DFT results

gas-phase dissociative electron attachment e⁻ + In(O)Me → InMe + O⁻
functional: CCSD(T)//ωB97X-D3(BJ)
remark: not checked against measurements
thermochemical threshold energy at 0 K: 2.06 eV